DFT results

r2SCAN meta-GGA gives GaAsS4 in I-4 a lowest Γ-point phonon frequency excluding acoustic modes (imaginary reported as negative) of 92.05 cm-1, a lattice thermal conductivity (κxx + κyy + κzz)/3 at 300 K of 5.358 W m-1 K-1, an in-plane (⊥ c) lattice thermal conductivity at 300 K of 4.544 W m-1 K-1, a phonon thermal conductivity along the c-axis at 300 K of 6.987 W m-1 K-1 and an isotopically pure lattice thermal conductivity κ_pure at 300 K, averaged over x, y and z of 5.399 W m-1 K-1.
r2SCAN meta-GGA predicts that pyrite-type platinum diantimonide in Pa-3 ((001) in-plane biaxial strain of -2.25%, no out-of-plane cell relaxation) has a lowest Γ-point phonon frequency excluding acoustic modes (imaginary reported as negative) of 81.25 cm-1.
r2SCAN meta-GGA predicts that ordered Cd0.5Zn0.5Se0.5Te0.5 in Cc has a lowest Γ-point phonon frequency excluding acoustic modes (imaginary reported as negative) of 46.93 cm-1.
PET-OMat-S (machine-learned potential) gives Ni2AuGa intermetallic in P4/mmm ((001) plane strained biaxially by -1.2%) a lowest Γ-point phonon frequency excluding acoustic modes (imaginary reported as negative) of 94.67 cm-1.
SevenNet-0 (machine-learned potential) gives MgHfPd2 intermetallic in Fm-3m a lowest Γ-point phonon frequency excluding acoustic modes (imaginary reported as negative) of 58.27 cm-1.
MACE-MPA-0 (machine-learned potential) predicts that the potassium copper oxide KCu3O2 in P-3m1 has a lowest Γ-point phonon frequency excluding acoustic modes (imaginary reported as negative) of 27.04 cm-1.
In the lab, SrSiO3 (monoclinic) at ambient pressure shows a refractive index of 1.599 (at 589 nm, smaller of two listed indices). r2SCAN+D4 predicts that SrSiO3 in Pm-3m (at 15 GPa) has a lowest Γ-point phonon frequency excluding acoustic modes (imaginary reported as negative) of 286.5 cm-1, a mean high-frequency relative permittivity of 3.633, a long-wavelength index of refraction (isotropic average) of 1.906 and a birefringence Δn (ne − no) of 0.000.
DFT (PBEsol) gives Fr2Tl2I3Br in Pm (+1% uniaxial strain along [001]) a lowest Γ-point phonon frequency excluding acoustic modes (imaginary reported as negative) of 13.88 cm-1.
r2SCAN meta-GGA gives BaMg2O3 in Immm a lowest Γ-point phonon frequency excluding acoustic modes (imaginary reported as negative) of 110.4 cm-1, a mean high-frequency relative permittivity of 3.541 and a long-wavelength index of refraction (isotropic average) of 1.882.
DFT (PBEsol) predicts that zinc-blende ZnTe ([001]–[110] shear strain: +3%) has a lowest Γ-point phonon frequency excluding acoustic modes (imaginary reported as negative) of 183.1 cm-1.
DFT (PBEsol) gives AgSbSn in Amm2 a lowest Γ-point phonon frequency excluding acoustic modes (imaginary reported as negative) of 39.59 cm-1.
r2SCAN meta-GGA predicts that lithium peroxide in P42/mnm (+1.6% [100] uniaxial strain, lateral dimensions fixed) has a lowest Γ-point phonon frequency excluding acoustic modes (imaginary reported as negative) of 129.9 cm-1.
PET-OMAD-S (machine-learned potential) predicts that zinc metasilicate in R32 has a lowest Γ-point phonon frequency excluding acoustic modes (imaginary reported as negative) of 82.28 cm-1, a lattice thermal conductivity (κxx + κyy + κzz)/3 at 300 K of 5.663 W m-1 K-1, an in-plane (⊥ c) lattice thermal conductivity at 300 K of 4.782 W m-1 K-1, a phonon thermal conductivity along the c-axis at 300 K of 7.425 W m-1 K-1 and an isotopically pure lattice thermal conductivity κ_pure at 300 K, averaged over x, y and z of 5.730 W m-1 K-1.
DFT (PBEsol) gives pyrochlore scandium disilicate in Fd-3m (at 8 gigapascals) a lowest Γ-point phonon frequency excluding acoustic modes (imaginary reported as negative) of 63.90 cm-1.
PET-OMat-S (machine-learned potential) predicts that the cadmium indium aluminum selenide CdInAlSe4 in I-4 has a lowest Γ-point phonon frequency excluding acoustic modes (imaginary reported as negative) of 60.41 cm-1, a lattice thermal conductivity (κxx + κyy + κzz)/3 at 300 K of 4.498 W m-1 K-1, an in-plane (⊥ c) lattice thermal conductivity at 300 K of 4.132 W m-1 K-1, a phonon thermal conductivity along the c-axis at 300 K of 5.230 W m-1 K-1 and an isotopically pure lattice thermal conductivity κ_pure at 300 K, averaged over x, y and z of 4.574 W m-1 K-1.
rVV10 predicts that S3TeWZr in P3m1 has a lowest Γ-point phonon frequency excluding acoustic modes (imaginary reported as negative) of 20.41 cm-1.
PET-OMAD-S+D3(BJ) (machine-learned potential) gives α-carbon tetrafluoride in C2/c (at 2 gigapascals) a lowest Γ-point phonon frequency excluding acoustic modes (imaginary reported as negative) of 52.13 cm-1.
rigid-ion Morse (force field) predicts that ordered Sr0.5Ca0.5Sc2O4 in F-43m ((110) plane strained biaxially by +0.75%) has a lowest Γ-point phonon frequency excluding acoustic modes (imaginary reported as negative) of 147.6 cm-1.
BLYP gives AgSbF6 in R-3 a lowest Γ-point phonon frequency excluding acoustic modes (imaginary reported as negative) of 72.62 cm-1.
r2SCAN meta-GGA gives LuMo5 in P4/mmm (on the lattice of LaMo5) a lowest Γ-point phonon frequency excluding acoustic modes (imaginary reported as negative) of 50.59 cm-1.
rigid-ion Morse (force field) gives Al2Ge2O8Sr in P-3 a lowest Γ-point phonon frequency excluding acoustic modes (imaginary reported as negative) of 96.24 cm-1.
PET-OMat-S+D3(BJ) (machine-learned potential) gives Ba2H2Se in I4/mmm ((100) plane strained biaxially by -1%) a lowest Γ-point phonon frequency excluding acoustic modes (imaginary reported as negative) of 70.01 cm-1.
DFT (PBEsol) gives LaYPt2 intermetallic in Amm2 a lowest Γ-point phonon frequency excluding acoustic modes (imaginary reported as negative) of 66.96 cm-1.
As measured, unstrained Ga2S3 (γ, F-43m) has an electronic permittivity of 5.8 (298 K, infrared reflectivity). DFT (PBEsol) predicts that hexagonal Ga2S3 in P61 (-1% biaxial strain in the (11-20) plane) has a lowest Γ-point phonon frequency excluding acoustic modes (imaginary reported as negative) of 42.46 cm-1, a mean high-frequency relative permittivity of 6.348 and a long-wavelength index of refraction (isotropic average) of 2.519.